First-principles data

Q: What does r2SCAN with HSE06's shift give for indium aluminum silicon oxide glass (In<sub>0.66</sub>Al<sub>0.21</sub>Si<sub>0.13</sub>O<sub>1.565</sub>) (remark: a learned potential made the glass)?
A: The n(633 nm) is 1.924.

Q: What does r2SCAN with HSE06's shift give for zinc gallium oxide glass (Zn<sub>0.63</sub>Ga<sub>0.37</sub>O<sub>1.185</sub>) (remark: a learned potential made the glass)?
A: The n(633 nm) is 1.960.

Q: What does r2SCAN with HSE06's shift give for In-Ge-Zn-O glass (cation ratio In:Ge:Zn = 85:8:7) (remark: a learned potential made the glass)?
A: The n(633 nm) is 2.118.

Task: estimate the r2SCAN with HSE06's shift result for Si<sub>0.875</sub>N<sub>0.125</sub>:H glass (12 at.% H, 2.346 g/cc) (remark: a learned potential made the glass; this method failed a lab check: refractive index).
Answer: n(633 nm) 3.753

Task: estimate the r2SCAN with HSE06's shift result for gallium tin zinc oxide glass (Ga<sub>0.41</sub>Sn<sub>0.38</sub>Zn<sub>0.21</sub>O<sub>1.585</sub>) (remark: a learned potential made the glass).
Answer: n(633 nm) 1.998

Task: estimate the r2SCAN with HSE06's shift result for Si<sub>0.521</sub>N<sub>0.479</sub>:H glass (29 at.% H, 2.327 g/cc) (remark: a learned potential made the glass; this method failed a lab check: refractive index).
Answer: n(633 nm) 2.069

Task: estimate the r2SCAN with HSE06's shift result for zinc indium tin gallium oxide glass (Zn<sub>0.49</sub>In<sub>0.24</sub>Sn<sub>0.14</sub>Ga<sub>0.13</sub>O<sub>1.325</sub>) (remark: a learned potential made the glass).
Answer: n(633 nm) 2.065

Task: estimate the r2SCAN with HSE06's shift result for indium silicon oxide glass (In<sub>0.73</sub>Si<sub>0.27</sub>O<sub>1.635</sub>) (remark: a learned potential made the glass).
Answer: n(633 nm) 1.941

Task: estimate the r2SCAN with HSE06's shift result for Al<sub>29</sub>La<sub>9.4</sub>B<sub>6.3</sub>O<sub>32.1</sub>N<sub>23.2</sub> glass (remark: a learned potential made the glass).
Answer: n(633 nm) 1.936

Task: estimate the r2SCAN with HSE06's shift result for amorphous Zn80Sn20 oxide (remark: a learned potential made the glass).
Answer: n(633 nm) 2.076

Task: estimate the r2SCAN with HSE06's shift result for IGTO glass (In:Sn:Ga = 65:24:11) (remark: a learned potential made the glass).
Answer: n(633 nm) 2.110

Task: estimate the r2SCAN with HSE06's shift result for ITZO glass (Zn:In:Sn = 37:32:31) (remark: a learned potential made the glass).
Answer: n(633 nm) 2.114

Task: estimate the r2SCAN with HSE06's shift result for amorphous Ge50Zn40Ga10 oxide (remark: a learned potential made the glass).
Answer: n(633 nm) 1.861

Q: What does r2SCAN with HSE06's shift give for tin gallium aluminum zinc oxide glass (Sn<sub>0.62</sub>Ga<sub>0.27</sub>Al<sub>0.06</sub>Zn<sub>0.05</sub>O<sub>1.785</sub>) (remark: a learned potential made the glass)?
A: The n(633 nm) is 2.018.

Q: What does r2SCAN with HSE06's shift give for zinc gallium tin oxide glass (Zn<sub>0.48</sub>Ga<sub>0.38</sub>Sn<sub>0.14</sub>O<sub>1.33</sub>) (remark: a learned potential made the glass)?
A: The n(633 nm) is 1.982.

Q: What does r2SCAN with HSE06's shift give for amorphous In36Ga25Zn25Sn14 oxide (remark: a learned potential made the glass)?
A: The n(633 nm) is 2.055.